Task: estimate the r2SCAN+rVV10 result for C13H16Ru (P-1).
Answer: number of 4d electrons per ruthenium atom in filled states 6.9, centre of gravity of the occupied Ru 4d states with respect to the top of the valence band -1.10 eV, number of 2p electrons per carbon atom in filled states 3.1, centre of gravity of the occupied C 2p states with respect to the top of the valence band -5.79 eV, number of 1s electrons per hydrogen atom in filled states 0.7 and centre of gravity of the occupied H 1s states with respect to the top of the valence band -6.28 eV